formula, symmetry, case, functional, "formation energy of interstitial H⁺ at the valence-band top, from H2 gas, by DD-RSH-CAM [eV]"
ordered Sb2Se2.25S0.75, P-1, point defect H_i, the study of a defect in DD-RSH-CAM (with r2SCAN+rVV10's lattice and size correction), -0.03
InZnAgSe3, Cm, point defect H_i, the study of a defect in DD-RSH-CAM (with r2SCAN+rVV10's lattice and size correction), 0.50